DFT results

monoclinic Al₂TaNbO₈ in Cm (under biaxial strain of -1% in the (010) plane) was studied in DFT-PBE, where its maximum first-shell bond length around oxygen equals 2.174 Å and its strain component in the direction normal to (010) equals 0.656 %.
orthorhombic Hg₂TeO₃ in Pma2 (under 1.5 GPa pressure) was studied in r2SCAN+D3(BJ), where its maximum first-shell bond length around oxygen equals 2.206 Å and its volume change equals -6.750 %.